Simulation summary

Crystal	Case	Method	Remark	Electron affinity [eV]
HfZrS4	sheet, +1.5% biaxial strain in its plane	DFT (PBE)	-	5.16
Al2SeS	two-dimensional (2D) nanosheet	DFT (r2SCAN)	-	3.92
WMoO6	sheet, +2% biaxial strain in its plane	DFT (r2SCAN)	doubtful	7.37
In3Al2GaS6	sheet	DFT (PBEsol)	doubtful	4.60